Calculations on Ga2MnKAs (#129) with DFT-r2SCAN yield a ΔHf of -0.40 eV per atom.

Calculations on CrNaAs (#129) with DFT-PBE yield a ΔHf of -0.27 eV per atom.

Calculations on Pt2BaO4 (#88) with DFT-r2SCAN yield a ΔHf of -1.38 eV per atom.

With r²SCAN0, we obtain for Mg2B6O11 (C2) a ΔHf of -2.74 eV per atom.

With DFT-PBE, we obtain for MoRbN2 (#166) (non-spin-polarized) a ΔHf of -0.03 eV per atom.

With DFT-HSE06, we obtain for ZnFe2Se4 (I-4) a ΔHf of -0.55 eV per atom.

Calculations on CrMnO3 (#33) with r²SCAN+U yield a ΔHf of -2.12 eV per atom.

Calculations on GaCuKF6 (#129) with r²SCAN+rVV10 yield a ΔHf of -2.62 eV per atom.

Calculations on BeTlCl3 (#62) with DFT-r2SCAN yield a ΔHf of -1.45 eV per atom.

Calculations on LuSc(BO3)2 (R-3) with DFT-r2SCAN yield a ΔHf of -3.30 eV per atom.

With DFT-PBEsol, we obtain for Pd2CaKH6 (#225) a ΔHf of -0.44 eV per atom.

With DFT-r2SCAN, we obtain for ZnPt2Fe (#139) a ΔHf of -0.49 eV per atom.

With DFT-r2SCAN, we obtain for Bi3In2K (#113) a ΔHf of -0.22 eV per atom.

With DFT-r2SCAN, we obtain for IrZrHf (#107) a ΔHf of -0.69 eV per atom.

Calculations on U3Sb2As3 (I4/mmm) with r²SCAN+rVV10 yield a ΔHf of -0.84 eV per atom.

With DFT-r2SCAN, we obtain for NaKO (#2) a ΔHf of -1.22 eV per atom.